We ran optB88-vdW on LiCsTe [P4/nmm, No. 129] (remark: doubtful) and found that its effective mass of electrons is 0.72 m0. We ran HSE06 on B₆P₂AsSb₃ [P3m1, No. 156] and found that its effective mass of electrons is 0.37 m0. When Sr₂SiO₄ [Fddd, No. 70] is calculated with PBEsol, the effective mass of electrons is 0.42 m0. When In₂BaO₄ [I4₁/amd, No. 141] is calculated with PBEsol, the effective mass of electrons is 0.30 m0. We ran vdW-DF3-opt1 on Al₃AsSb₂ [P6₃mc, No. 186] (remark: doubtful: the gap is so narrow that the bands may be inverted) and found that its effective mass of electrons is 0.09 m0. We ran r²SCAN on IrSrNaH₆ [P3m1, No. 156] and found that its effective mass of electrons is 0.96 m0. When ordered In₀.₆Al₀.₂Ga₀.₂Sb [Cm, No. 8] is calculated with r2SCAN+D3(BJ)-ATM, the effective mass of electrons is 0.03 m0. We ran r2SCAN+rVV10 on PbSn₃F₄Br₄ [Cm, No. 8] and found that its effective mass of electrons is 0.32 m0. When ordered Zn₀.₅Cd₀.₅SnP₁.₅Sb₀.₅ [P1, No. 1] is calculated with HSE06, the effective mass of electrons is 0.07 m0. We ran MS0 on ordered In₀.₂₅Al₀.₅Ga₀.₂₅P₀.₅Sb₀.₅ [Pm, No. 6] and found that its effective mass of electrons is 0.18 m0. We ran HSE06 on Sc₂Te₃ [R3̄c, No. 167] and found that its effective mass of electrons is 0.62 m0. We ran r2SCAN+D3(BJ) on Sc₂Zn₂MgO₆ [R3m, No. 160] and found that its effective mass of electrons is 0.78 m0. When ZrHf₂S₄Se₂ [Cm, No. 8] is calculated with rVV10 (remark: doubtful), the effective mass of electrons is 0.61 m0. We ran r²SCAN on Sn₂CaO₅ [C2/c, No. 15] and found that its effective mass of electrons is 0.32 m0. When NaAgS [F-43m] is calculated with mBEEF, the effective mass of electrons is 0.17 m0. We ran PBEsol on LiYSe₂ [P3̄m1, No. 164] and found that its effective mass of electrons is 0.50 m0.